First-principles data

Within ωB97M-V/C-PCM//B3LYP-D4, the breaking of the Si-N bond of Si(SiH3)3-NHSiH3 by HF2⁻ in water (silicon-rich nitride cluster model) (3 further explicit waters, etchant at 1 mol/L, associative path) (remark: this method missed its lab check) is found to have a Gibbs energy of the reactant complex relative to the separated reactants (25 °C) of 32.5 kJ/mol, a Gibbs energy of the first transition state relative to the separated reactants (Si-F forms and H transfer, 25 °C) of 53.2 kJ/mol, a Gibbs energy of the intermediate relative to the separated reactants (adduct, 25 °C) of 20.2 kJ/mol and a Gibbs energy of the product complex relative to the separated reactants (25 °C) of -9.9 kJ/mol.

A Nb dopant on a Si site in 4H-carborundum (in its lowest form at each charge) was studied in hybrid DFT (HSE06) (remark: not checked against measurements), where its relaxation volume (charge 0) equals 8.4 Å³, its slope of the formation energy with tensile biaxial strain in the (001) plane (charge 0) equals -282 meV/%, its slope of the formation energy with tensile strain under uniaxial stress along [100] (charge 0, minimum over orientations) equals -122 meV/% and its slope of the formation energy with tensile strain under uniaxial stress along [100] (charge 0, maximum over orientations) equals -90 meV/%.

Within harmonic transition-state theory on RPBE//rev-vdW-DF2, Si2Cl6* → SiCl2SiCl3* + Cl* on Co/Si-terminated CoSi(100) with 3.4 preadsorbed PF3 per nm² (1.17 nm² cell) (remark: may be too fast, as any rise to the separated fragments isn't counted; the reactant is unbound in this method, so this means little) is found to have a log10 of the forward rate constant in s⁻¹ (200 °C) of 11.1, a log10 of the forward rate constant in s⁻¹ (300 °C) of 11.4 and a log10 of the forward rate constant in s⁻¹ (400 °C) of 11.6.

Within HSE06 (partly with r²SCAN force constants) + T-matrix, a Sn dopant on an As site in indium monoarsenide (InAs) (charge +1, 2 unpaired electrons) (remark: not checked against measurements; the defect's scattering is probably a little low; a charged defect's resonance can depend on the cell's size; leaves out scattering by the defect's spin or reorientation; rough, as its electronic state depends on the k-points) is found to have a lowest resonant phonon-scattering frequency (sharp or broad, from the scattering phase shifts) of 1.5 THz.

Within DFT (r2SCAN), an Os dopant on a Ti site in tetragonal strontium titanium oxide (I4/mcm) (net spin 1 μB at charge +3 and 2 μB at charge +2) (remark: depends on the cell's size; may include a distortion of the host itself; this method missed its lab check) is found to have a transition level above valence band (+3/+2) of 0.68 eV and a transition level below conduction band (+3/+2) of 1.62 eV.

Within HSE06 on r²SCAN+rVV10 geometries, a bilayer of α-In2Se3-type Al2Se3 (fourfold side down) on α-In2Se3-type Al2Se3 (fourfold side up) in AcBbA BaAcB stacking (sites lettered from the bottom, anions in capitals) (remark: not checked against measurements) is found to have a calculated band gap of 2.2 eV.

Within PBEsol on r²SCAN geometries, Sc on Al's site in CuAl2 (I4/mcm) (rich limits set by the pure elements or spontaneous vacancies, ignoring other compounds) (remark: not checked against measurements) is found to have a solution energy (Cu-rich, Sc from bulk Sc) of -0.95 eV and a solution energy (Al-rich, Sc from bulk Sc) of -0.69 eV.

Within ωB97X-D3(BJ), the gas-phase formation of SiH2BrN(CH3)2 and H2 from SiH3N(CH3)2 and HBr by protonolysis is found to have an activation entropy at 298 K and 1 bar (from separated reactants, singlet path) of -148.3 J/(mol K) and a zero-point contribution to the activation enthalpy (from separated reactants, singlet path) of 6.1 kJ/mol.

Within HSE06-D3(BJ)//r²SCAN+rVV10, the reaction Hf(OH)3* + Cl* + H2O(g) → Hf(OH)4* + HCl(g) at a top Hf atom (originally bonded to 4 O and 3 Cl) on surface-chlorinated monoclinic HfO2(-111) (Cl coverage: 9.2 atoms/nm²) (1.31 nm² cell) (remark: not checked against measurements; a state may be metastable; includes the strain of a crowded layer; may include a rearrangement of the surface) is found to have a reaction energy of the ligand's uptake of 0.12 eV.

Cl migration by the interstitial mechanism in Au (Fm-3m) was studied in PBEsol + harmonic transition-state theory on rescaled r²SCAN geometries and vibrations (remark: not checked against measurements; the small cell strains the interstitial, raising its energy; the small cell strains the saddle, raising its energy; the barrier differs much at the rougher settings that chose the path; most of the impurity would be trapped at vacancies, so a measured diffusivity would be lower), where its log10 of the diffusivity in m²/s (100 °C) equals -12.3, its log10 of the diffusivity in m²/s (400 °C) equals -9.5, its log10 of the diffusivity in m²/s (800 °C) equals -8.2, its activation energy of diffusion (Arrhenius slope at 400 °C) equals 0.47 eV and its log10 of the diffusion prefactor D0 in m²/s (400 °C) equals -5.9.

Within r²SCAN + transition-state theory with a kT/h prefactor, an O vacancy close to the o-Hf0.5Zr0.5O2(100)/a-SiO2 heterointerface (5.0 Å into the amorphous SiO2 from interface 1, total charge 0, reaction: Si-Si + HF → Si-F + H-Si) (remark: one path at one site in one model; may include a change elsewhere in the stack; not checked against measurements) is found to have a log10 of the zero-point-corrected forward rate per second (at 125 °C) of -1.3, a log10 of the zero-point-corrected forward rate per second (at 400 °C) of 4.7, a log10 of the zero-point-corrected reverse rate per second (at 125 °C) of -24.6 and a log10 of the zero-point-corrected reverse rate per second (at 400 °C) of -9.0.

an extra Pd atom in amorphous Pd80Si20 (relaxed from the largest voids, mean over sites) was studied in RPBE on r²SCAN geometries (remark: the same calculation in r2SCAN missed its lab check; a learned potential made the glass; some hops end in hardly any well; single hops understate the barrier to diffusion), where its barrier of the easiest single hop equals 0.86 eV.